First-principles data

According to LDA, Ag1 C2 Rb1 (space group P4<sub>2</sub>/mmc) (fixed CsAgC<sub>2</sub> cell) has a calculated smallest direct gap of 2.456 eV.
At the HSE level, NaTlAu2I4 (space group I222) shows a calculated smallest direct gap of 3.440 eV.
At the GGA-PBEsol level, Cs2 H6 Ni1 Pd1 (space group P-3m1) (remark: doubtful: the gap is so narrow that the bands may be crossed or inverted) shows a calculated smallest direct gap of 0.205 eV.
At the r2SCAN+D3(BJ) level, C<sub>18</sub>H<sub>16</sub>N<sub>2</sub>O<sub>4</sub> (space group P-1) ((100)-plane biaxial strain: -3%, cell clamped out of plane) shows a calculated smallest direct gap of 2.790 eV.
According to r²SCAN, O4 S1 Te1 (space group C2/c) (at 8 GPa) has a calculated smallest direct gap of 2.950 eV.
At the LDA level, LaAlTeSe (space group Pm) shows a calculated smallest direct gap of 0.657 eV.
According to HSE06+D3, C<sub>12</sub>H<sub>14</sub>N<sub>2</sub>O<sub>2</sub>Se<sub>4</sub> (space group P2<sub>1</sub>/c) (fixed C<sub>12</sub>H<sub>14</sub>N<sub>2</sub>O<sub>2</sub>S<sub>4</sub> cell) has a calculated smallest direct gap of 1.732 eV.
According to rVV10, CO<sub>2</sub>-I (at 6 GPa) has a calculated smallest direct gap of 6.862 eV.
At the GLLB-SC level, TiSiC2 (space group P63mc) shows a calculated smallest direct gap of 2.303 eV.
According to rev-vdW-DF2, InSeCl7 (space group P1) (at 1 GPa) has a calculated smallest direct gap of 2.620 eV.
According to DD-RSH-CAM, Be2SSe (space group I-42d) (-3% biaxial strain in the (100) plane) has a calculated smallest direct gap of 3.772 eV.
At the HSE06@PBE level, Ge2STe (space group R3m) (+1.5% biaxial strain in the (0001) plane) shows a calculated smallest direct gap of 0.445 eV.